Computed values

- Ba3Mn4Zn3As4Te4 (I-4m2): r2SCAN+rVV10 net magnetic moment 0.00 μB per atom
- Ba2ScCrN4 (C2/m): r2SCAN net magnetic moment 0.00 μB per atom
- cesium chromium osmium oxide CsCr2OsO6 (Cmcm): r2SCAN+U calculated least direct gap 1.58 eV
- Ba2GeTe2Se2 (Pnma): G0W0@r2SCAN (with r2SCAN's spin-orbit coupling added) calculated least direct gap by G0W0 with spin-orbit coupling 2.08 eV, calculated excess of the least direct gap over the band gap by G0W0 with spin-orbit coupling 0.00 eV
- silver iron fluoride Ag5Fe3F14 (R-3m): r2SCAN magnetisation with spins free to turn 0.00 T, net moment per magnetic atom with spins free to turn 0.00 μB
- ScCoRhSn intermetallic (F-43m): r2SCAN formation energy -0.67 eV per atom
- TiNbNi2 (P4/mmm): r2SCAN density 7.80 g/cm³, energy above competing phases 90 meV/atom, cohesive energy 5.35 eV/atom, states at Fermi level 0.81 per eV per atom
- Ba3MoOSe4 (P-1): r2SCAN net magnetic moment 0.00 μB per atom
- hafnium niobium selenide HfNbSe4 (P6_3/mmc): r2SCAN+rVV10 volume 23.6 Å³ per atom
- Cu6FeAlRh6O15 (P3m1): r2SCAN+U calculated band gap 0.68 eV
- yttrium tin arsenide Y3SnAs2 (P-3m1): r2SCAN calculated band gap 0.00 eV
- CrTaO4F3 (Cc): the RPA on formation and cohesion (on r2SCAN's orbitals) formation energy by the RPA -2.42 eV per atom, cohesive energy by the RPA 5.05 eV per atom